Simulation summary

When a Rh2P(100)/cubic CdS(100) Schottky contact is calculated with r²SCAN+rVV10 with HSE06 band edges (remark: this method failed a lab check: a barrier's change between two metals on one substrate), the barrier height Φ_Bn is 0.0453 eV and the barrier height Φ_Bp is 2.06 eV.